First-principles data

| compound | space group | case | method | conduction band minimum below the vacuum level [eV] |
|---|---|---|---|---|
| potassium hexachlorocadmate (K₄CdCl₆) | R3̄c, no. 167 | (011̄2) surface, top layer Cl, then K, from the bulk band edges | HSE | 2.84 |